With PET-OMAD-S (machine-learned potential), we obtain for Pt5Cd in Cmmm a mean atomic volume of 15 Å3/atom. Calculations on Ta2WCB2 in Amm2 with SCAN yield a DOS near E_F (about ±0.2 eV) of 0.508 states/eV per atom. Calculations on ordered GaP0.2As0.8 in I-4m2 (-1.6% isotropic strain within the (001) plane) with GGA-PBEsol yield an elastic strain energy of 4.379 meV atom⁻¹ and an average in-plane normal stress (+ tensile, − compressive) of -2.024 GPa. With r²SCAN, we obtain for Mo6Mn4CoPd in I4/mmm (remark: doubtful: a missing or small moment may come from starting with too little spin, or none) a min. optical phonon freq. at Γ (imag. as negative) of 91.84 cm-1. Calculations on K2BeGeCl6 in R3 with PET-OMat-S (machine-learned potential) yield a modulus of rigidity (Hill average) of 3.28 GPa, a Young's modulus E in the Hill approximation of 8.67 GPa, an elastic modulus C11 of 16.06 GPa, an elastic modulus C12 of 7.99 GPa, an elastic modulus C13 of 6.29 GPa and an elastic modulus C33 of 7.42 GPa. With MACE-MPA-0 (machine-learned potential), we obtain for NaAuBaSe2 in P2/c a min. optical phonon freq. at Γ (imag. as negative) of 39.15 cm-1. With HISS, we obtain for YCuMnGe2 in I-4m2 (remark: without LO-TO splitting) a maximum zone-center phonon frequency (no LO-TO splitting) of 265 cm-1. With PET-MAD-S 1.6 (machine-learned potential), we obtain for zinc silicon nitride (ZnSiN2) in R-3m a mean atomic volume of 8 Å3/atom.